First-principles data

With PBE0, we obtain for CsH3Mn [Pm-3m] a largest local spin magnetic moment μ_spin of 4.456 Bohr magnetons.

Calculations on CrN3NbZr [I4mm] (-1% isotropic strain within the (001) plane) with GGA-PBE (remark: doubtful: differences from other cells or methods may come from unequal k-meshes, smearings or other settings) yield a largest local spin magnetic moment μ_spin of 2.127 Bohr magnetons.